pristine β-Ga$_2$O$_3$(010), Si atom (in H5Si2; bonded to 3 H and Si) of reacted Si2H6 (split into H5Si2 (on O) and H (on Ga)), adsorption density 0.73 nm⁻² / r2SCAN on r2SCAN+rVV10 geometries (remark: the surface is metastable, as it has a lower form; other products may be lower) / ground-state Bader charge of Si: 1.76 e / Bader atomic charge q(Si) in the core-hole final state, hole charge counted: 0.83 e / Bader electron gain ΔN of the adsorbate in response to core ionization (overestimates the transferred charge): 0.24
a-InZnO (In:Zn = 5:1), hydroxyl's O at interstitial H (charge +1) / LAK ΔSCF on r2SCAN geometries (remark: a learned potential made the glass; some sites include a lasting rearrangement of the glass) / 1σ scatter in ΔE$_B$(O 1s) over 28 sites: 0.33 eV
first intermediate in the aqueous cleavage of the Ti-O bond of TiF3-OSi(OH)3 (a cluster model of a silicate of Ti) by HF2⁻, 3 further explicit waters, etchant at 1 mol/L, a path on which the metal first binds the new group; at this point: with the bond whole and a new group other than water on the metal / B3LYP-D4/C-PCM / r(Ti–O_leaving): 1.798 angstrom
a-InZnO (In:Zn = 1:2), O atom (bonded to 1 In and 3 Zn at 2.01 to 2.13 Å), sample 7, generated by quenching, no defect introduced / HSE06 on r2SCAN geometries (remark: such values missed their lab check; a learned potential made the glass) / ¹⁷O quadrupole coupling constant (C_Q): -1.57 MHz